Within DFT-r2SCAN, an O atom (bonded to 1 In, 2 Ga and 1 Zn at 1.90 to 2.32 Å) in amorphous InGaZnO4 (defect-free, quenched sample 4) (remark: such values missed their lab check; a learned potential made the glass) is found to have a ¹⁷O quadrupolar coupling constant C_Q of 2.99 MHz and a η (EFG) of 0.79.